Calculated properties

bare Cu2O(111), ordered monolayer of the thiol C12H10S (R-SH → RS* + H*, R = biphenyl-4-yl, H* on a surface anion), 3.23 molecules per nm², 1 per cell
functional: optB88-vdW on rev-vdW-DF2 geometries
remark: this kind of calculation missed its lab check; such changes were mostly too negative; a non-stoichiometric surface may be more stable; includes a rearrangement of the surface
change in work function after coating, taken as the vacuum-level step with band bending neglected: -1.24 eV

SiO2(101) (α-cristobalite, 4.9 single Si-OH/nm²), ordered monolayer of the aminosilane C12H29NSi (O-H* + R-SiMe2(NMe2) → O-SiMe2R* + HNMe2, R = octyl), Γ = 2.45 molecules nm⁻², 2/cell
functional: rev-vdW-DF2
remark: this kind of calculation missed its lab check; such changes were mostly too negative
change in work function after coating, taken as the vacuum-level step with band bending neglected: -0.76 eV

alpha-phase Al2O3 with a clean exposed (0001) plane, ordered monolayer of the thiol C11H24S (R-SH → RS* + H*, R = undecyl, H* on a surface anion), Γ = 3.41 molecules nm⁻², 2/cell
functional: rev-vdW-DF2
remark: this kind of calculation missed its lab check; such changes were mostly too negative
change in work function after coating, taken as the vacuum-level step with band bending neglected: 0.93 eV

(110) face of bare tungsten, ordered monolayer of the thiol C11H24S (R-SH → RS* + ½ H2, R = undecyl), Γ = 4.72 molecules nm⁻², 1/cell
functional: rev-vdW-DF2
remark: this kind of calculation missed its lab check; such changes were mostly too negative
work function shift ΔΦ on coating: -2.05 eV

bare rutile SnO2(110), ordered monolayer of the thiol C8H18S (R-SH → RS* + H*, R = octyl, H* on a surface anion), 4.66 molecules per nm², 2 per cell
functional: r2SCAN+rVV10 on rev-vdW-DF2 geometries
remark: this kind of calculation missed its lab check; sensitive to the slab's thickness; such changes were mostly too negative; the slab's gap closes, so charge may pass between its sides
change in work function after coating, taken as the vacuum-level step with band bending neglected: -2.31 eV

unfunctionalized TiN(100), ordered monolayer of the sulfonic acid C12H26O3S (R-SO3H → RSO3* + ½ H2, R = dodecyl), Γ = 3.2 molecules nm⁻², 2/cell
functional: rev-vdW-DF2
remark: this kind of calculation missed its lab check; such changes were mostly too negative
work function shift ΔΦ on coating: 0.93 eV

(100) face of bare copper, ordered monolayer of the thiol C6H6S (R-SH → RS* + ½ H2, R = phenyl), Γ = 3.94 molecules nm⁻², 2/cell
functional: optB88-vdW on rev-vdW-DF2 geometries
remark: this kind of calculation missed its lab check; without the metal adatoms that real thiolates bind; such changes were mostly too negative; noisy by about 0.05 eV
work function shift ΔΦ on coating: -1.39 eV

bare m-HfO2(001) surface, ordered monolayer of the alcohol C18H38O (R-OH → RO* + H*, R = octadecyl, H* on a surface anion), Γ = 3.79 molecules nm⁻², 1/cell
functional: r2SCAN+rVV10 on rev-vdW-DF2 geometries
remark: this kind of calculation missed its lab check; such changes were mostly too negative
change in work function after coating, taken as the vacuum-level step with band bending neglected: -1.34 eV

(0001) face of bare cobalt, ordered monolayer of the carboxylic acid C3H6O2 (R-COOH → RCOO* + ½ H2, R = ethyl), Γ = 3.81 molecules nm⁻², 1/cell
functional: rev-vdW-DF2
remark: this kind of calculation missed its lab check; such changes were mostly too negative
work function shift ΔΦ on coating: -1.44 eV

(111) face of bare iridium, ordered monolayer of the thiol C12H26S (R-SH → RS* + ½ H2, R = dodecyl), Γ = 5.24 molecules nm⁻², 1/cell
functional: optB88-vdW on rev-vdW-DF2 geometries
remark: this kind of calculation missed its lab check; such changes were mostly too negative; noisy by about 0.05 eV
work function shift ΔΦ on coating: -2.32 eV

(110) face of bare molybdenum, ordered monolayer of the phosphonic acid C6H6F9O3P (R-PO(OH)2 → RPO3H* + ½ H2, R = 1H,1H,2H,2H-perfluorohexyl), Γ = 3.58 molecules nm⁻², 1/cell
functional: BEEF-vdW on rev-vdW-DF2 geometries
remark: this kind of calculation missed its lab check; such changes were mostly too negative
work function shift ΔΦ on coating: -0.02 eV

(111) face of bare silver, ordered monolayer of the carboxylic acid C9H18O2 (R-COOH → RCOO* + ½ H2, R = octyl), Γ = 5.56 molecules nm⁻², 2/cell
functional: BEEF-vdW on rev-vdW-DF2 geometries
remark: this kind of calculation missed its lab check; such changes were mostly too negative
work function shift ΔΦ on coating: -0.06 eV

(111) face of bare gold, ordered monolayer of the thiol C2H6S (R-SH → RS* + ½ H2, R = ethyl), Γ = 4.58 molecules nm⁻², 1/cell
functional: rev-vdW-DF2
remark: this kind of calculation missed its lab check; without the metal adatoms that real thiolates bind; such changes were mostly too negative; without the herringbone reconstruction
work function shift ΔΦ on coating: -1.48 eV

bare (101) surface of anatase TiO2, ordered monolayer of the phosphonic acid C12H27O3P (R-PO(OH)2 → RPO3H* + H*, R = dodecyl, H* on a surface anion), Γ = 3.45 molecules nm⁻², 2/cell
functional: BEEF-vdW on rev-vdW-DF2 geometries
remark: this kind of calculation missed its lab check; such changes were mostly too negative
change in work function after coating, taken as the vacuum-level step with band bending neglected: -1.27 eV

bare m-ZrO2(-111) surface, ordered monolayer of the phosphonic acid C18H39O3P (R-PO(OH)2 → RPO3H* + H*, R = octadecyl, H* on a surface anion), Γ = 4.51 molecules nm⁻², 2/cell
functional: BEEF-vdW on rev-vdW-DF2 geometries
remark: this kind of calculation missed its lab check; such changes were mostly too negative; a proton has passed between the heads, so the equation gives their average form
change in work function after coating, taken as the vacuum-level step with band bending neglected: -0.94 eV

(111) face of bare rhodium, ordered monolayer of the phosphonic acid C12H27O3P (R-PO(OH)2 → RPO3H* + ½ H2, R = dodecyl), Γ = 3.22 molecules nm⁻², 1/cell
functional: r2SCAN+rVV10 on rev-vdW-DF2 geometries
remark: this kind of calculation missed its lab check; such changes were mostly too negative
work function shift ΔΦ on coating: -1.34 eV

bare m-WO3(001) surface, ordered monolayer of the alcohol C10H5F17O (R-OH → RO* + H*, R = 1H,1H,2H,2H-perfluorodecyl, H* on a surface anion), Γ = 1.84 molecules nm⁻², 1/cell
functional: optB88-vdW on rev-vdW-DF2 geometries
remark: this kind of calculation missed its lab check; such changes were mostly too negative; protons moved, so the layer isn't quite the equation's product
change in work function after coating, taken as the vacuum-level step with band bending neglected: -0.43 eV

hydrogen-terminated silicon (111) surface with a single hydrogen atom on every outermost silicon atom, ordered monolayer of the alkene C14H25F3 (Si-H* + R-CH=CH2 → Si-CH2CH2R*, R = 12,12,12-trifluorododecyl), Γ = 3.91 molecules nm⁻², 2/cell
functional: r2SCAN+rVV10 on rev-vdW-DF2 geometries
remark: this kind of calculation missed its lab check; such changes were mostly too negative
change in work function after coating, taken as the vacuum-level step with band bending neglected: 0.38 eV

bare Ta(110), ordered monolayer of the phosphonic acid C8H19O3P (R-PO(OH)2 → RPO3H* + ½ H2, R = octyl), 4.35 molecules per nm², 1 per cell
functional: BEEF-vdW on rev-vdW-DF2 geometries
remark: this kind of calculation missed its lab check; such changes were mostly too negative
work function shift ΔΦ on coating: -2.40 eV

bare Ru(0001), ordered monolayer of the thiol C7H8S (R-SH → RS* + ½ H2, R = benzyl), 3.97 molecules per nm², 2 per cell
functional: r2SCAN+rVV10 on rev-vdW-DF2 geometries
remark: this kind of calculation missed its lab check; such changes were mostly too negative
work function shift ΔΦ on coating: -1.93 eV